Computed values

## Cd5S2Se2Te in R3m, #160
HSE06 results
theoretical E_gap: 0.00 eV

## Co2GaAl in Fm-3m, #225
HSE06 results
theoretical E_gap: 0.00 eV

## Hf2NbTe2 in I4/mmm, #139
LDA results
theoretical E_gap: 0.00 eV

## HfNi4Cu in F-43m, #216
HISS+SOC results
theoretical E_gap: 0.00 eV

## KBC in P6_3/mmc, #194
HSE06 results
theoretical E_gap: 1.13 eV

## Na3In3SeS5 in P31m, #157
DD-r2SCANH results
theoretical E_gap: 3.40 eV

## Sc2TiPtN in P4/mmm
HSE06 results
theoretical E_gap: 0.00 eV

## Sr5Mg in P-62m, #189
HISS+SOC results
theoretical E_gap: 0.00 eV

## CsRbTeF6 in P3
DD-RSH-CAM results
theoretical E_gap: 9.06 eV

## CuPbAsO4 in P-1, +1.5% biaxial strain in the (001) plane, other dimensions held
HSE06 results
theoretical E_gap: 3.26 eV

## BaPdZn2Si in I4mm, +3% shear strain between [110] and [001]
HSE06 results
theoretical E_gap: 0.00 eV

## SiSb2Se4 in R-3m, #166
r2SCAN+rVV10 results
theoretical E_gap: 0.18 eV

## Sc2AlN3 in Pmmm
RS-DDH results
theoretical E_gap: 1.32 eV

## PbGeO4 in I4_1md, #109
HSE06 results
theoretical E_gap: 1.43 eV

## MgAg2SnSe4 in I-42m, #121
HSE06 results
theoretical E_gap: 1.06 eV

## HfMo2O in Cmmm, #65
AM05 results
theoretical E_gap: 0.00 eV